crystal  space group  case  functional  remark  result
C<sub>4</sub>H<sub>10</sub>Cl<sub>2</sub>N<sub>10</sub>Zn  C2/c, No. 15  biaxially strained by +3.6% in the (001) plane  PET-MAD-S 1.6+D3(BJ) (machine-learned potential)  -  ΔE vs. the undeformed cell 1.820 meV atom⁻¹; average in-plane stress (tensile positive) 0.671 GPa
Fe<sub>2</sub>CoNi<sub>5</sub>  Pmmm, No. 47  uniaxial [001] strain of +1.2%  MEAM (force field)  -  ΔE vs. the undeformed cell 0.945 meV atom⁻¹; uniaxial stress σ (positive in tension) 2.259 GPa
La<sub>3</sub>LuSc<sub>2</sub>O<sub>9</sub>  P3m1, No. 156  -3% (0001) biaxial strain, out-of-plane dimension fixed  SevenNet-0 (machine-learned potential)  -  ΔE vs. the undeformed cell 27.66 meV atom⁻¹; average in-plane stress (tensile positive) -11.16 GPa
CuMnO<sub>2</sub>  P-1, No. 2  biaxially strained by -2% in the (001) plane  SevenNet-0 (machine-learned potential)  -  ΔE vs. the undeformed cell 4.597 meV atom⁻¹; average in-plane stress (tensile positive) -3.184 GPa
In2PAs  Pm  +2.4% biaxial strain in the (001) plane  r2SCAN meta-GGA  -  ΔE vs. the undeformed cell 12.39 meV atom⁻¹; average in-plane stress (tensile positive) 2.920 GPa
WZ GaAs  -  +1.8% [0001]/[1-100] shear strain  bond-order (force field)  -  ΔE vs. the undeformed cell 0.867 meV atom⁻¹; shearing stress 0.676 GPa
Ti<sub>3</sub>Nb<sub>2</sub>V<sub>2</sub>N<sub>7</sub>  R3m, No. 160  biaxially strained by +2.25% in the (0001) plane  PET-MAD-S 1.6 (machine-learned potential)  -  ΔE vs. the undeformed cell 10.23 meV atom⁻¹; average in-plane stress (tensile positive) 7.772 GPa
InSb-I  -  biaxially strained by -1.6% in the (110) plane  r2SCAN meta-GGA  -  ΔE vs. the undeformed cell 4.730 meV atom⁻¹; average in-plane stress (tensile positive) -1.392 GPa
Lu<sub>3</sub>CuO<sub>6</sub>  P-1, No. 2  uniaxial [010] strain of +1.5%  DFT (PBEsol)  -  ΔE vs. the undeformed cell 2.331 meV atom⁻¹; uniaxial stress σ (positive in tension) 4.331 GPa
AlGa<sub>4</sub>NP<sub>4</sub>  R3m, No. 160  biaxially strained by -1.5% in the (0001) plane  DFT (PBEsol)  -  ΔE vs. the undeformed cell 5.536 meV atom⁻¹; average in-plane stress (tensile positive) -3.301 GPa
Fe4CoNi3  P4mm  +3% biaxial strain in the (100) plane, other dimensions held  MACE-MPA-0 (machine-learned potential)  -  ΔE vs. the undeformed cell 26.70 meV atom⁻¹; average in-plane stress (tensile positive) 11.64 GPa
Hg3Zn5S6Se2  P3m1  -0.8% biaxial strain in the (0001) plane  r2SCAN meta-GGA  -  ΔE vs. the undeformed cell 1.043 meV atom⁻¹; average in-plane stress (tensile positive) -0.891 GPa
LaCuAg<sub>3</sub>Si<sub>2</sub>  Amm2, No. 38  +3% (001) biaxial strain, out-of-plane dimension fixed  PET-OMat-S (machine-learned potential)  -  ΔE vs. the undeformed cell 18.35 meV atom⁻¹; average in-plane stress (tensile positive) 4.894 GPa
Nb2MoO8  Cmm2  +3% biaxial strain in the (001) plane, other dimensions held  r2SCAN meta-GGA  doubtful: two programs disagree under PBEsol  ΔE vs. the undeformed cell 37.07 meV atom⁻¹
PtCu  C2, No. 5  biaxially strained by -2.4% in the (100) plane  EAM (force field)  -  ΔE vs. the undeformed cell 15.14 meV atom⁻¹; average in-plane stress (tensile positive) -8.261 GPa
SrCuO2  Cmcm  -2% uniaxial strain along [010]  DFT (PBEsol)  doubtful  ΔE vs. the undeformed cell 2.348 meV atom⁻¹; uniaxial stress σ (positive in tension) -2.799 GPa
Kr  Fm-3m, No. 225  biaxially strained by +1% in the (111) plane  r2SCAN+D3(BJ)  -  ΔE vs. the undeformed cell 0.203 meV atom⁻¹; average in-plane stress (tensile positive) 0.068 GPa
CuV<sub>3</sub>O<sub>8</sub>  C2/m, No. 12  biaxially strained by -1% in the (010) plane  r2SCAN meta-GGA  doubtful  ΔE vs. the undeformed cell 12.58 meV atom⁻¹
MoNi3  Pmmn  +2.4% biaxial strain in the (010) plane, other dimensions held  PET-OMat-S (machine-learned potential)  -  ΔE vs. the undeformed cell 20.64 meV atom⁻¹; average in-plane stress (tensile positive) 11.02 GPa
MnP-type NiGe  -  biaxially strained by +1% in the (001) plane  r2SCAN meta-GGA  doubtful  ΔE vs. the undeformed cell 1.905 meV atom⁻¹
ZrIrGa<sub>5</sub>  P4/mmm, No. 123  biaxially strained by -2% in the (001) plane  MACE-MPA-0 (machine-learned potential)  -  ΔE vs. the undeformed cell 7.359 meV atom⁻¹; average in-plane stress (tensile positive) -3.436 GPa
Cu3AsTe4  Pmn21  +0.75% biaxial strain in the (001) plane  PET-OMat-S (machine-learned potential)  -  ΔE vs. the undeformed cell 0.809 meV atom⁻¹; average in-plane stress (tensile positive) 0.639 GPa
Bi<sub>6</sub>S<sub>2</sub>Te<sub>7</sub>  C2/m, No. 12  biaxially strained by -3% in the (100) plane  PET-MAD-S 1.6+D3(BJ) (machine-learned potential)  -  ΔE vs. the undeformed cell 10.44 meV atom⁻¹; average in-plane stress (tensile positive) -0.845 GPa
CdGa<sub>4</sub>Sb<sub>4</sub>S  R3m, No. 160  uniaxial [11-20] strain of +1.6%  WC  -  ΔE vs. the undeformed cell 1.575 meV atom⁻¹; uniaxial stress σ (positive in tension) 1.139 GPa
Zr<sub>3</sub>Ti<sub>3</sub>C<sub>2</sub>N<sub>4</sub>  Pmm2, No. 25  uniaxial [010] strain of -1.2%  PET-OMAD-S (machine-learned potential)  -  ΔE vs. the undeformed cell 2.498 meV atom⁻¹; uniaxial stress σ (positive in tension) -6.271 GPa
Ni<sub>3</sub>AuSn<sub>2</sub>Sb  Cm, No. 8  biaxially strained by +2% in the (001) plane  MACE-MPA-0 (machine-learned potential)  -  ΔE vs. the undeformed cell 5.316 meV atom⁻¹; average in-plane stress (tensile positive) 2.370 GPa
RbKCl<sub>2</sub>F<sub>12</sub>  R-3, No. 148  +2% (11-20) biaxial strain, out-of-plane dimension fixed  DFT (PBEsol)  -  ΔE vs. the undeformed cell -0.105 meV atom⁻¹; average in-plane stress (tensile positive) 0.705 GPa
AuCu<sub>3</sub>Sn<sub>4</sub>  C2/m, No. 12  biaxially strained by -0.8% in the (100) plane  PET-MAD-S 1.6 (machine-learned potential)  -  ΔE vs. the undeformed cell 1.250 meV atom⁻¹; average in-plane stress (tensile positive) -1.251 GPa
Ca<sub>2</sub>AuCu<sub>4</sub>As<sub>3</sub>  P-4m2, No. 115  biaxially strained by +2.4% in the (001) plane  r2SCAN meta-GGA  doubtful  ΔE vs. the undeformed cell 5.101 meV atom⁻¹
Sc<sub>5</sub>GaN<sub>6</sub>  C2/m, No. 12  biaxially strained by +3% in the (001) plane  DFT (PBEsol)  doubtful: two programs disagree under PBEsol  ΔE vs. the undeformed cell 27.72 meV atom⁻¹
Sc<sub>2</sub>HfNiCu<sub>2</sub>Al<sub>3</sub>  Amm2, No. 38  biaxially strained by +3.6% in the (001) plane  PET-OMat-S (machine-learned potential)  -  ΔE vs. the undeformed cell 20.86 meV atom⁻¹; average in-plane stress (tensile positive) 5.307 GPa
MnCo2Pb  Fm-3m  -1.5% uniaxial strain along [001]  SevenNet-0 (machine-learned potential)  -  ΔE vs. the undeformed cell 0.567 meV atom⁻¹; uniaxial stress σ (positive in tension) -0.871 GPa